Relaxed structures from a DFT study of the reaction MoOCl3* → MoCl3* + O* on Mo(110) precovered with 7.1 CH3 per nm²

They can include metastable forms and reference structures, such as a clean host or a free molecule. Learned potentials proposed many of the starting structures, and made any amorphous part.

A slab (C8H24Mo64), relaxed in rev-vdW-DF2 with the first 32 atoms held:
96
Lattice="10.9074 0 0 -3.6358 10.2836 0 0 0 25" pbc="T T F"
Mo 0 0 6
Mo 2.727 0 6
Mo 5.454 0 6
Mo 8.181 0 6
Mo -0.909 2.571 6
Mo 1.818 2.571 6
Mo 4.545 2.571 6
Mo 7.272 2.571 6
Mo -1.818 5.142 6
Mo 0.909 5.142 6
Mo 3.636 5.142 6
Mo 6.363 5.142 6
Mo -2.727 7.713 6
Mo 0 7.713 6
Mo 2.727 7.713 6
Mo 5.454 7.713 6
Mo 0.909 1.285 8.226
Mo 3.636 1.285 8.226
Mo 6.363 1.285 8.226
Mo 9.089 1.285 8.226
Mo 0 3.856 8.226
Mo 2.727 3.856 8.226
Mo 5.454 3.856 8.226
Mo 8.181 3.856 8.226
Mo -0.909 6.427 8.226
Mo 1.818 6.427 8.226
Mo 4.545 6.427 8.226
Mo 7.272 6.427 8.226
Mo -1.818 8.998 8.226
Mo 0.909 8.998 8.226
Mo 3.636 8.998 8.226
Mo 6.363 8.998 8.226
Mo -0.01 0.029 10.446
Mo 4.53 2.575 10.435
Mo 0.902 5.134 10.428
Mo 9.095 5.123 10.446
Mo 0.009 7.689 10.44
Mo 8.189 0.003 10.47
Mo 1.827 2.592 10.451
Mo 7.285 2.56 10.486
Mo 9.992 2.586 10.504
Mo 3.634 5.145 10.459
Mo 6.377 5.104 10.459
Mo 2.71 7.724 10.468
Mo 5.44 7.723 10.473
Mo 8.172 7.708 10.459
Mo -0.887 10.275 10.485
Mo 1.827 10.274 10.48
Mo 6.358 1.273 12.527
Mo 0.897 1.215 12.631
Mo 2.739 3.833 12.578
Mo 0.001 3.88 12.627
Mo 5.461 3.892 12.642
Mo -0.821 6.449 12.557
Mo 4.543 6.395 12.594
Mo 1.864 6.453 12.593
Mo 7.277 6.471 12.603
Mo -1.826 8.982 12.568
Mo 9.132 1.208 12.722
Mo 3.584 1.325 12.657
Mo 6.38 8.906 12.674
Mo 3.616 8.969 12.692
Mo 8.187 3.919 12.8
Mo 0.819 9.111 12.808
C 7.439 0.534 14.38
C 3.317 7.029 14.411
C -0.706 7.945 14.359
C 10.58 0.898 14.598
C 6.737 3.91 14.642
C -1.272 4.081 14.632
C 6.832 7.741 14.617
C 4.151 0.265 14.665
H 0.807 0.957 14.695
H 4.181 1.396 14.716
H 5.599 3.863 14.721
H -0.145 4.001 14.748
H 2.331 6.542 14.698
H -0.897 6.879 14.666
H 8.336 1.024 14.816
H 6.586 1.114 14.798
H 7.244 6.699 14.751
H 0.27 8.183 14.839
H 4.078 6.366 14.892
H -1.458 8.542 14.919
H 3.765 9.827 14.883
H 3.334 7.982 14.974
H -1.526 5.027 15.135
H 6.709 10.227 15.091
H 7.068 3.035 15.222
H 6.979 4.804 15.236
H 5.874 7.729 15.161
H 7.542 8.354 15.194
H -0.374 10.256 15.242
H 1.407 10.269 15.246
H 10.238 1.706 15.259
H 9.257 3.269 15.27
